Simulation summary

| compound | space group | system | expt. | theory | remark | surface formation energy [J m⁻²] |
|---|---|---|---|---|---|---|
| HfO4Ti(001) | #12 | 21.6 Å film | - | r2SCAN meta-GGA | doubtful: it includes the strain energy of another functional's geometry | 1.57 |
| WC-type MoN | P-6m2 | (11-20) surface, 4.3 Å film | - | r2SCAN meta-GGA | doubtful: it includes the strain energy of another functional's geometry | 2.21 |
| Bi2O2Te | I4/mmm | (101) surface, 7.7 Å film | - | DFT (PBEsol) | doubtful: it includes the strain energy of another functional's geometry | 0.50 |
| Al9NbTa2(100) | #12 | 12.7 Å film | - | DFT-LDA | - | 2.52 |
| CoNiSi4(11-20) | #166 | 5.7 Å film | - | rev-vdW-DF2 | doubtful: it includes the strain energy of another functional's geometry | 1.80 |
| CdPbSSe | R3m | (11-20) surface, 6.1 Å film | - | PET-OMAD-S (machine-learned potential) | - | 0.36 |
| Pd | Fm-3m | (001) surface, 13.6 Å film | Pd (fcc, Fm-3m): mean surface energy = 2.1 J/m² | DFT (PBEsol) | - | 1.89 |
| δ-Ni3Ta(100) | - | 4.2 Å film | - | optB88-vdW | doubtful: it includes the strain energy of another functional's geometry | 2.44 |